crystal & system & method & remark & result \\
\hline
Re at an Ni site in a-Ni$_{50}$Zr$_{50}$ & mean value over the sites sampled & RPBE on r2SCAN geometries & not checked against measurements; a learned potential made the glass; only 2 sites gave a value & substitution energy (against bulk Re and bulk Ni) 0.79 eV \\
Si-terminated C49-TiSi$_{2}$(021) with one Ti atom 1.3 Å below the surface replaced by S & a < c < b, off-site S after relaxation & r2SCAN+rVV10 on rescaled rev-vdW-DF2 geometries & the same calculation in rev-vdW-DF2 missed its lab check on pure metals; the real surface would probably be partly covered by its own adatoms; metastable, as the impurity lies lower away from the site & substitution energy (S taken from gaseous H2S minus H2, Ti returned to solid Ti) 2.28 eV \\
Nb in place of one Si atom 3.3 Å below the Ni/Si-terminated NiSi(010) surface & axes b < a < c & r2SCAN+rVV10 on rescaled rev-vdW-DF2 geometries & the same calculation in rev-vdW-DF2 missed its lab check on pure metals & substitution energy (Nb taken from solid Nb, Si returned to solid Si) 1.40 eV; segregation energy (from the like site 5.0 Å deep, negative if this site is favored) -0.58 eV \\
one tin atom incorporated on the silicon sublattice of TiSi at 3.4 Å below the Si/Ti-terminated (210) face & lattice parameters b < c < a & BEEF-vdW on rescaled rev-vdW-DF2 geometries & the same calculation in rev-vdW-DF2 missed its lab check on pure metals & substitution energy (Sn taken from solid α-Sn, Si returned to solid Si) 2.26 eV; segregation energy (from the like site 5.0 Å deep, negative if this site is favored) 0.12 eV \\
Sn at an Ni site in a-Ni$_{60}$Nb$_{40}$ & mean value over the sites sampled & RPBE on r2SCAN geometries & not checked against measurements; a learned potential made the glass; only 2 sites gave a value & substitution energy (against bulk Sn and bulk Ni) 0.81 eV \\
one In atom filling a single Ti vacancy 5.1 Å beneath the Si/Ti-terminated (0001) facet of Ti$_{5}$Si$_{3}$ & - & RPBE on rescaled rev-vdW-DF2 geometries & the same calculation in rev-vdW-DF2 missed its lab check on pure metals & substitution energy (In taken from gaseous InH3 minus 3/2 H2, Ti returned to solid Ti) 0.21 eV \\
Sc_Mo defect 4.6 Å beneath the Si-terminated hexagonal MoSi$_{2}$(10-11) surface & - & r2SCAN+rVV10 on rescaled rev-vdW-DF2 geometries & the same calculation in rev-vdW-DF2 missed its lab check on pure metals & substitution energy (Sc taken from solid Sc, Mo returned to solid Mo) 0.67 eV \\
Cu(100) with one Cu atom 1.8 Å below the surface replaced by Pd & - & r2SCAN+rVV10 on rescaled rev-vdW-DF2 geometries & the same calculation in rev-vdW-DF2 missed its lab check on pure metals & substitution energy (Pd taken from solid Pd, Cu returned to solid Cu) -0.33 eV; segregation energy (from the like site 5.4 Å deep, negative if this site is favored) 0.04 eV \\